formula	space group	system	method	remark	result
Y2CoMnCSi2	Cm	-1% uniaxial strain along [001]	r2SCAN meta-GGA	-	near-Fermi-level density of states (DOS, window half-width ≈ 0.2 eV) 0.417 states/eV per atom; E_strain 0.868 meV/atom; uniaxial normal stress (compression negative) -1.985 GPa
MoCu₂B₄	Immm, No. 71	uniaxial strain ∥ [010]: +0.75%	r2SCAN meta-GGA	-	near-Fermi-level density of states (DOS, window half-width ≈ 0.2 eV) 0.539 states/eV per atom; E_strain 0.363 meV/atom; uniaxial normal stress (compression negative) 1.766 GPa
Sr₆AgIn	I4/mmm, No. 139	uniaxial strain ∥ [110]: -0.75%	r2SCAN meta-GGA	-	near-Fermi-level density of states (DOS, window half-width ≈ 0.2 eV) 0.968 states/eV per atom; E_strain 0.237 meV/atom; uniaxial normal stress (compression negative) -0.173 GPa
ScCu2Co	P4/mmm	on the lattice of ScIr2Co	r2SCAN meta-GGA	-	near-Fermi-level density of states (DOS, window half-width ≈ 0.2 eV) 0.707 states/eV per atom; mean Fermi speed 2.598 10⁵ m/s; spin polarisation near the Fermi level -29.46 %; maximum site-projected spin moment 1.074 μ_B
WCu2Zn	P4/mmm	-	r2SCAN meta-GGA	-	near-Fermi-level density of states (DOS, window half-width ≈ 0.2 eV) 0.335 states/eV per atom; Hill shear modulus 78.28 GPa; isotropic Young's modulus in the Voigt–Reuss–Hill (VRH) scheme 205.7 GPa; C11 317.0 GPa; C12 117.2 GPa; C13 149.6 GPa
RhCu₇	P2/m, No. 10	-	vdW-DF-C09	-	near-Fermi-level density of states (DOS, window half-width ≈ 0.2 eV) 0.491 states/eV per atom
CoAg	R3̄m, No. 166	+1.6% equibiaxial strain in (0001)	DFT-LDA	-	near-Fermi-level density of states (DOS, window half-width ≈ 0.2 eV) 1.227 states/eV per atom; mean Fermi speed 3.063 10⁵ m/s; spin polarisation near the Fermi level -75.17 %; maximum site-projected spin moment 1.684 μ_B; MAE (positive for easy axis) -0.080 meV/atom; uniaxial magnetocrystalline anisotropy constant Ku (positive for easy axis) -0.956 MJ/m³
Pd5NiGe4	Pm	+1.5% uniaxial strain along [100], other dimensions held	DFT-LDA	-	near-Fermi-level density of states (DOS, window half-width ≈ 0.2 eV) 0.211 states/eV per atom
TaMo₃Pt₂Co₂	Fmm2, No. 42	-	r2SCAN meta-GGA	-	near-Fermi-level density of states (DOS, window half-width ≈ 0.2 eV) 0.549 states/eV per atom
Ca₂MgPt₄Ge₃	P4̄m2, No. 115	-	HSE06 hybrid DFT	-	near-Fermi-level density of states (DOS, window half-width ≈ 0.2 eV) 0.459 states/eV per atom
IrPt2PdSi4	Pm	-0.8% uniaxial strain along [001]	DFT (PBEsol)	-	near-Fermi-level density of states (DOS, window half-width ≈ 0.2 eV) 0.234 states/eV per atom; E_strain 0.633 meV/atom; uniaxial normal stress (compression negative) -1.699 GPa
Ag8Pb	I4/mmm	-	SOGGA11	-	near-Fermi-level density of states (DOS, window half-width ≈ 0.2 eV) 0.244 states/eV per atom
Ti₄Al₃	P6/mmm, No. 191	uniaxial strain ∥ [112̄0]: -1%	r2SCAN meta-GGA	-	near-Fermi-level density of states (DOS, window half-width ≈ 0.2 eV) 0.529 states/eV per atom; E_strain 1.334 meV/atom; uniaxial normal stress (compression negative) -2.640 GPa
Co₂Mn₃	C2/m, No. 12	-	PBEsol+SOC	not the ground state	near-Fermi-level density of states (DOS, window half-width ≈ 0.2 eV) 1.495 states/eV per atom; maximum site-projected spin moment 0.021 μ_B
CaRh₃Ge₂	P6/mmm, No. 191	uniaxial strain ∥ [0001]: -3%	DFT-LDA	doubtful: the k-mesh, or the interpolation on it, may be too coarse	near-Fermi-level density of states (DOS, window half-width ≈ 0.2 eV) 0.320 states/eV per atom
ordered SnSe₀.₅Te₀.₅	P4/mmm, No. 123	with the lattice vectors of Ge₂SeTe	r2SCAN meta-GGA	-	near-Fermi-level density of states (DOS, window half-width ≈ 0.2 eV) 0.118 states/eV per atom
CuAuAgIn	F-43m	on the lattice of PdAuAgIn	r2SCAN meta-GGA	-	near-Fermi-level density of states (DOS, window half-width ≈ 0.2 eV) 0.260 states/eV per atom; mean Fermi speed 13.72 10⁵ m/s
ScPt2Hg	P4/mmm	-	r2SCAN-L	-	near-Fermi-level density of states (DOS, window half-width ≈ 0.2 eV) 0.502 states/eV per atom; mean Fermi speed 5.036 10⁵ m/s
TaRuCo₂	P4/mmm, No. 123	uniaxial strain ∥ [100]: +2.4%	rSCAN	-	near-Fermi-level density of states (DOS, window half-width ≈ 0.2 eV) 0.961 states/eV per atom; mean Fermi speed 3.372 10⁵ m/s
CrCo₂Sn	Fm3̄m, No. 225	-	HLE17	-	near-Fermi-level density of states (DOS, window half-width ≈ 0.2 eV) 0.684 states/eV per atom; mean Fermi speed 2.918 10⁵ m/s; spin polarisation near the Fermi level 18.76 %; maximum site-projected spin moment 3.435 μ_B
MoRu₆	C2/m, No. 12	-2.4% biaxial strain in (001), no Poisson relaxation	r2SCAN meta-GGA	-	near-Fermi-level density of states (DOS, window half-width ≈ 0.2 eV) 0.957 states/eV per atom; E_strain 40.85 meV/atom; mean in-plane stress σ∥ (positive = tensile) -20.57 GPa
Zr₃SSe₂Te₃	P3m1, No. 156	-	DFT-LDA	-	near-Fermi-level density of states (DOS, window half-width ≈ 0.2 eV) 0.240 states/eV per atom
IrMn3Ag2	Pm	-1% biaxial strain in the (001) plane	r2SCAN meta-GGA	-	near-Fermi-level density of states (DOS, window half-width ≈ 0.2 eV) 0.516 states/eV per atom; spin polarisation near the Fermi level -26.28 %; maximum site-projected spin moment 4.222 μ_B; E_strain 1.466 meV/atom; mean in-plane stress σ∥ (positive = tensile) -1.384 GPa
FeSe	P6₃/mmc, No. 194	-	PBEsol+SOC	-	near-Fermi-level density of states (DOS, window half-width ≈ 0.2 eV) 1.069 states/eV per atom; maximum site-projected spin moment 2.049 μ_B; magnitude of the largest atomic orbital magnetic moment 0.071 μ_B